Calculated properties

Compound & Space group & Case & Functional & Remark & Result \\
\hline
Sr2ZnMoO6 & I4/m & electrons & r2SCAN with spin–orbit coupling & - & Seebeck coefficient at 600 K (doping 1e+18 per cm³) -763 μV/K; Seebeck coefficient at 600 K (doping 1e+19 per cm³) -565 μV/K; Seebeck coefficient at 600 K (doping 1e+20 per cm³) -368 μV/K; Seebeck coefficient at 600 K (doping 1e+21 per cm³) -183 μV/K \\
BiSiTe3 & P-31m & electrons & HSE06 with spin–orbit coupling & - & Seebeck coefficient at 600 K (doping 1e+18 per cm³) -315 μV/K; Seebeck coefficient at 600 K (doping 1e+19 per cm³) -188 μV/K; Seebeck coefficient at 600 K (doping 1e+20 per cm³) -90 μV/K \\
Ca10(PO4)6Se & P-3 & holes & HSE06 with spin–orbit coupling & The holes are so heavy that they may hop rather than move in bands, which the calculation assumes & Seebeck coefficient at 600 K (doping 1e+18 per cm³) 714 μV/K; Seebeck coefficient at 600 K (doping 1e+19 per cm³) 516 μV/K; Seebeck coefficient at 600 K (doping 1e+20 per cm³) 316 μV/K; Seebeck coefficient at 600 K (doping 1e+21 per cm³) 105 μV/K \\
hexagonal Dy(OH)$_3$ & - & electrons in the conduction band & HSE06 & - & Seebeck coefficient at 600 K (doping 1e+18 per cm³) -510 μV/K; Seebeck coefficient at 600 K (doping 1e+19 per cm³) -314 μV/K; Seebeck coefficient at 600 K (doping 1e+20 per cm³) -137 μV/K \\
trigonal Bi$_2$Sn$_2$Te$_5$ & P$\bar{3}$m1 & electrons in the conduction band & HSE06 with spin–orbit coupling & - & Seebeck coefficient at 600 K (doping 1e+18 per cm³) 106 μV/K; Seebeck coefficient at 600 K (doping 1e+19 per cm³) 85 μV/K; Seebeck coefficient at 600 K (doping 1e+20 per cm³) -50 μV/K \\
AlSiSe & R-3m & holes & r2SCAN with spin–orbit coupling & - & Seebeck coefficient at 600 K (doping 1e+18 per cm³) 572 μV/K; Seebeck coefficient at 600 K (doping 1e+19 per cm³) 374 μV/K; Seebeck coefficient at 600 K (doping 1e+20 per cm³) 190 μV/K; Seebeck coefficient at 600 K (doping 1e+21 per cm³) 70 μV/K \\
monoclinic La$_2$Si$_2$O$_7$ & C2/m & hole transport & r2SCAN with spin–orbit coupling & - & Seebeck coefficient at 600 K (doping 1e+18 per cm³) 789 μV/K; Seebeck coefficient at 600 K (doping 1e+19 per cm³) 591 μV/K; Seebeck coefficient at 600 K (doping 1e+20 per cm³) 394 μV/K; Seebeck coefficient at 600 K (doping 1e+21 per cm³) 204 μV/K \\
dittmarite-type KMgPO$_4$·H$_2$O & - & electrons in the conduction band & r2SCAN with spin–orbit coupling & - & Seebeck coefficient at 600 K (doping 1e+18 per cm³) -488 μV/K; Seebeck coefficient at 600 K (doping 1e+19 per cm³) -293 μV/K; Seebeck coefficient at 600 K (doping 1e+20 per cm³) -120 μV/K \\
Mo3RbSe3 & No. 176 & hole transport & r2SCAN with spin–orbit coupling & The undoped crystal's own electrons and holes change the coefficient by 10 μV/K or more up to 10²⁰ per cm³ at 300 K, up to 10²⁰ at 600 K and up to 10²⁰ at 900 K, and the second set's often at heavier doping and lower temperature too. Those values, of which some even have their sign reversed, hang on the gap, and on giving electrons and holes the same relaxation time. r2SCAN can close a real gap. HSE06 gives these bands no gap & Seebeck coefficient at 600 K (doping 1e+18 per cm³) -2 μV/K; Seebeck coefficient at 600 K (doping 1e+19 per cm³) -2 μV/K; Seebeck coefficient at 600 K (doping 1e+20 per cm³) -1 μV/K \\
orthorhombic Al$_2$SeO$_6$ & Pnnm & electrons in the conduction band & r2SCAN with spin–orbit coupling & - & Seebeck coefficient at 600 K (doping 1e+18 per cm³) -585 μV/K; Seebeck coefficient at 600 K (doping 1e+19 per cm³) -390 μV/K; Seebeck coefficient at 600 K (doping 1e+20 per cm³) -217 μV/K; Seebeck coefficient at 600 K (doping 1e+21 per cm³) -126 μV/K \\
orthorhombic C$_6$H$_{12}$Cl$_2$GeSe$_2$ & Cmc2$_1$ & hole transport & HSE06 with spin–orbit coupling & - & Seebeck coefficient at 600 K (doping 1e+18 per cm³) 711 μV/K; Seebeck coefficient at 600 K (doping 1e+19 per cm³) 512 μV/K; Seebeck coefficient at 600 K (doping 1e+20 per cm³) 313 μV/K; Seebeck coefficient at 600 K (doping 1e+21 per cm³) 104 μV/K \\
monoclinic KYSiS$_4$ & P2$_1$ & electrons in the conduction band & HSE06 with spin–orbit coupling & - & Seebeck coefficient at 600 K (doping 1e+18 per cm³) -640 μV/K; Seebeck coefficient at 600 K (doping 1e+19 per cm³) -442 μV/K; Seebeck coefficient at 600 K (doping 1e+20 per cm³) -244 μV/K; Seebeck coefficient at 600 K (doping 1e+21 per cm³) -64 μV/K \\